Ca6PdBi2, film, in (10-10) orientation,, thickness t ≈ 7 Å (ordered-cell indices) by DFT-PBEsol => density of states within about 0.2 eV of the Fermi energy 0.542 states/eV per atom
Ir4PtAl5 (P4/mmm, no. 123) by DFT-r2SCAN => density of states within about 0.2 eV of the Fermi energy 0.172 states/eV per atom
ZrTi3Se8 (R-3m, no. 166), 2D sheet, 2L by r2SCAN+D3(BJ) => density of states within about 0.2 eV of the Fermi energy 0.136 states/eV per atom
tricopper silicide(1 1 1) surface (Pm-3m, no. 221), 10.4 Å thick by WC (remark: doubtful) => density of states within about 0.2 eV of the Fermi energy 0.358 states/eV per atom